Task: estimate the r2SCAN result for La2ZrPd3Ge4 [P-4m2].
Answer: nearest neighbours (Pd–Ge) 2.53 Å, nearest neighbours (Zr–Ge) 2.71 Å and nearest neighbours (La–Pd) 3.30 Å

Task: estimate the r2SCAN result for HgInF [P4/nmm].
Answer: plasma frequency 3.15 eV, rms Fermi velocity 9.34 ×10⁵ m/s, resistivity times mean free path 48.3 ×10⁻¹⁶ Ω m², lowest plasma frequency 1.64 eV, highest plasma frequency 3.68 eV and resistivity times mean free path along best axis 37.0 ×10⁻¹⁶ Ω m²

Q: What does r²SCAN+rVV10 give for Ba2Sr4Sb3F2 [I4/mmm]?
A: The interband ε2 (0.5 eV) is 2.3, the interband ε2 (0.75 eV) is 2.9, the interband ε2 (1 eV) is 6.4, the interband ε2 (1.25 eV) is 2.0, the interband ε2 (1.5 eV) is 1.7 and the interband ε2 (2 eV) is 2.0.

Task: estimate the r2SCAN result for Sr2Rh [Pnma].
Answer: permittivity at 633 nm (ε1) -0.25 and permittivity at 633 nm (ε2) 13

Task: estimate the r²SCAN+rVV10 result for Cs4La3PuS8 [R-3m].
Answer: energy of formation -2.13 eV per atom

Q: What does r2SCAN give for SrAgZnF6 [C2/c]?
A: The electrons per atom (filled shells, Ag 4d) is 9.3, the band centre from the valence band top (filled shells, Ag 4d) is -2.32 eV, the electrons per atom (filled shells, Zn 3d) is 10, the band centre from the valence band top (filled shells, Zn 3d) is -3.30 eV, the electrons per atom (filled shells, F 2p) is 5.7 and the band centre from the valence band top (filled shells, F 2p) is -2.93 eV.

Q: What does r²SCAN+rVV10 give for CsRbK2OBr2 [I4mm]?
A: The energy above hull is 4 meV/atom, the cohesive energy is 3.00 eV/atom and the density is 3.35 g/cm³.

Q: What does r2SCAN give for cadmium oxide (CdO) [Pm-3m]?
A: The electrons per atom (filled shells, Cd 4d) is 9.9, the band centre from the Fermi level (filled shells, Cd 4d) is -7.59 eV, the electrons per atom (filled shells, O 2p) is 5.2 and the band centre from the Fermi level (filled shells, O 2p) is -1.94 eV.

Task: estimate the r2SCAN result for Zr3Ni8Ga [R3m].
Answer: resistivity times mean free path along worst axis 18.4 ×10⁻¹⁶ Ω m² and spin polarisation of current 23 %

Q: What does r2SCAN give for Ag2ZrAl [P4mm]?
A: The bulk modulus is 108 GPa.

Q: What does r2SCAN give for La4RuSn2 [C2/m]?
A: The shear modulus is 19.8 GPa, the Young's modulus is 52.9 GPa, the Poisson ratio is 0.33, the density is 6.86 g/cm³, the hydrostatic bulk modulus is 51.6 GPa and the universal anisotropy index is 0.96.

Q: What does r²SCAN+rVV10 give for Li3Pb2NpSe6 [C2/m]?
A: The states at the Fermi level is 0.30 per eV per atom.